First-principles data

MgHf2P3 (space group P-3m1) by r²SCAN => shortest Hf–P bond length 2.62 angstrom, shortest Mg–P bond length 2.68 angstrom
AgGa3 (space group Pm-3m, cubic) by r²SCAN => ωp 10.49 eV, RMS Fermi velocity 14.1 ×10⁵ m/s, ρ0 × λ 6.51 ×10⁻¹⁶ Ω m²
ZrNbSi (space group I4/mmm, tetragonal) by r²SCAN => average Bader charge of Zr 1.38 e, average Bader charge of Nb 0.38 e, average Bader charge of Si -1.76 e
TiNbSe4 (space group C2/m) by r²SCAN+rVV10 => Fermi-level density of states 0.42 per eV per atom